Calculated properties

reaction Rh(cod)(Cp)* → Rh(Cp)* + cod* on Rh(211) precovered with 7.3 CO per nm², 1.78 nm² cell, cod: 1,5-cyclooctadiene by RPBE//rev-vdW-DF2 (remark: an adsorbate's ring lies on the surface, and has nearly left its metal; the barrier may be far too high, as the path may not begin at the reactant's lowest pose; DFT didn't follow the whole path; the reactant is unbound in this method, so this means little) -> reaction barrier measured from the adsorbed reactant 1.65 eV
the reaction MoO(OH)I2* → MoOI2* + OH* on Mo(111) by RPBE//rev-vdW-DF2 -> reaction barrier measured from the adsorbed reactant 0.23 eV